| formula | symmetry | system | functional | remark | result |
|---|---|---|---|---|---|
| cubic perovskite silver tantalate | - | - | GLLB-SC | - | electron effective mass 0.37 m_e |
| ordered SrHf0.5Zr0.5O3 | I4/m | (001)-plane biaxial strain: -1% | CHGNet 0.3.0 (machine-learned potential) | - | strain energy E_s 2.090 meV atom⁻¹; average in-plane normal stress (+ tensile, − compressive) -2.461 GPa |
| ZnSiN2 | P3m1 | - | HSE06 hybrid DFT | - | theoretical VBM–CBM gap 1.84 eV |
| Sn2GeSi7 | R3m | - | PET-OMAD-S (machine-learned potential) | - | lowest zone-center optical phonon frequency (negative if imaginary) 38.46 cm^-1 |
| CdAu2SiSe4 | I-4 | - | PET-MAD-S 1.6 (machine-learned potential) | without LO-TO splitting | highest-frequency Γ mode without LO–TO splitting 365 cm^-1 |
| ordered MgS0.5Se0.5 | R-3m | - | DFT-LDA | - | average volume per atom 18.2 Å³/atom |
| PtSnHfSe6 | P3m1 | uniaxially strained by -1% along [1-100] | HSEsol | doubtful: the step to a band edge, which was taken from another method's bands, may not hold here | theoretical smallest direct gap 1.411 eV |
| Na2GeO3 (sodium germanate) | Cmc21 | - | PBE+D3 | doubtful: it includes the strain energy of another functional's geometry | formation energy -1.82 eV per atom |
| ordered Ta0.5Nb0.5MoNi6 | Pmm2 | (001)-plane biaxial strain: -0.75% | DFT (PBEsol) | - | theoretical VBM–CBM gap 0.00 eV |
| ordered CuIn0.5Ga0.5O2 | Pnnm | (100)-plane biaxial strain: +1% | DFT (PBE) | doubtful | hole conductivity effective mass (directional harmonic mean) 3.201 m_e |
| Ge2BiSb3Te8 | Pm | -2.4% biaxial strain in the (001) plane | PW91 | doubtful: the gap is so narrow that the bands may be crossed or inverted | theoretical smallest direct gap 0.100 eV |
| HgPbSSe | P63mc | - | rev-vdW-DF2 | - | theoretical density 7.444 g/cm3; mean nearest-neighbour distance 2.697 angstrom; lattice parameter a 4.150 angstrom; cell length c 15.52 angstrom; mean bond length between the Hg site and its 4 nearest neighbours 2.632 angstrom |